First-principles data

Crystal	Space group	Case	Theory	Result
K3O4F	I4/mmm	-	HSEsol	average volume per atom 16.6 Å3/atom
SnSi5	Imm2, No. 44	ε_[001] = -3%, uniaxial	DFT-LDA	average volume per atom 21.6 Å3/atom
Au2HgSnS3Te	Cm, No. 8	-	PBEsol+D3(BJ)	near-Fermi-level density of states (DOS, window half-width ≈ 0.2 eV) 0.110 states/eV per atom
Be3CdTe4	P-43m, No. 215	-	PET-OMAD-S (machine-learned potential)	average volume per atom 25.0 Å3/atom